DFT results

SrSmCuS<sub>3</sub> [Pnma] by r2SCAN => elastic modulus c<sub>11</sub> 116 GPa, elastic modulus c<sub>12</sub> 25.7 GPa, elastic modulus c<sub>13</sub> 38.0 GPa, elastic modulus c<sub>22</sub> 135 GPa, elastic modulus c<sub>23</sub> 36.0 GPa, elastic modulus c<sub>33</sub> 78.9 GPa
C<sub>22</sub>H<sub>25</sub>NO<sub>5</sub>S [P1] by HSE06 => calculated direct gap E<sub>g</sub>^dir 4.70 eV, calculated band gap with SOC 4.70 eV